First-principles data

At the r2SCAN+rVV10 level, the reaction O-H* + RuO4 → O-RuO3(OH)* at a full inhibitor layer of 1,3-dimethylimidazol-2-ylidene (bound by IMe + H* → C5H9N2*; 0.7 per nm²) on amorphous SiO<sub>2</sub> with 4.1 OH/nm² (1.45 nm² supercell) (remark: one patch of a glass that a learned potential made; the slab has a lower form) shows a shorter reacting H-O distance at the transition state of 1.10 Å, a transition-state H-O distance of the reacting pairs, longer of the two of 1.35 Å and a Ru–O distance between the reacting atoms in the transition state of 2.22 Å.
At the r2SCAN+rVV10 level, polar orthorhombic (Pca21) ZrO2 with Fe on 6.25% of the cation sites and compensating vacancies on 1.56% of the O sites (stress-free, one quasi-random Zr30Fe2O63 cell, uniform polarization reversal with oxygen crossing the cation planes, through Pbcm) shows a mean anion shift relative to the cation sublattice of 0.722 Å and an average dynamical charge per anion along the switching path of -2.01 e.
At the r2SCAN level, a Ga atom (bonded to 4 O; 2.73 Å from the defect) at interstitial H (charge -1; as a hydroxyl; nearest metals Zn at 2.6 Å, Ga at 2.6 Å, Ga at 2.7 Å, In at 3.3 Å and In at 3.3 Å) in amorphous In-Ga-Zn-O (In:Ga:Zn = 1:3:2) (remark: such values missed their lab check; a learned potential made the glass; metals trap two of the electrons, and in HSE06 such forms are almost never as stable as charge +1; the sign means little, as η is near 1) shows a ⁷¹Ga quadrupolar coupling constant C_Q of 18.4 MHz and an EFG tensor asymmetry of 0.97.
According to B2GP-PLYP-D3(BJ)//ωB97X-D3(BJ), the gas-phase dissociative electron attachment e⁻ + InH(OEt) → In(OEt)⁻ + H (remark: not checked against measurements) has a thermodynamic energy threshold E<sub>thr</sub> at 0 K of 0.61 eV.
At the RPBE//r2SCAN+rVV10 level, the removal of one surface atom as Mo(g) on N/Mo(110) with 7.2 N atoms nm⁻² adsorbed on the originally clean surface (0.84 nm² surface cell) (remark: not checked against measurements; an upper bound) shows a ΔE<sub>removal</sub> at the most favorable site found, with any ligands drawn from the surface of 5.87 eV.
At the r2SCAN+rVV10 level, the etch step (*Si)2(*SiH)SnF + HF(g) + H2O(g) → (*Si)2SnF2 + *SiH2 + H2O(g) (HF breaking the Sn-Si dimer bond, with H2O as the proton's relay; Sn in place of the reacting Si atom) on H/Si(100)-(2×1) with H-Si-Si-H dimers (1.18 nm² surface cell) (remark: its k-points omit Γ, so the gap may be too wide) shows an E<sub>LUMO</sub> − E<sub>vac</sub> of the slab (after the step, any gaseous product desorbed) of -4.05 eV.
At the r2SCAN level, wurtzite-structure AlN with 33.3% of its cation sites occupied by Gd ((0001)-oriented film at 0% epitaxial strain, biaxial, one Al<sub>32</sub>Gd<sub>16</sub>N<sub>48</sub> special quasirandom structure, uniform switching through the hexagonal layered (h-BN-type) phase) shows a switched charge density along c divided by two (P<sub>s</sub>) of 108.2 μC cm⁻².
According to r2SCAN, Al on Hf's site in HfZrO4 [Pc] (polar orthorhombic phase, Hf and Zr in alternate (001) planes, charge -1) (remark: such values missed their lab check) has an O 1s binding energy shift relative to defect-free bulk in the initial-state approximation (single atom 3.3 Å from the defect centre) of -0.09 eV and an O 1s binding energy shift relative to defect-free bulk in the initial-state approximation (single atom 3.6 Å from the defect centre) of -0.12 eV.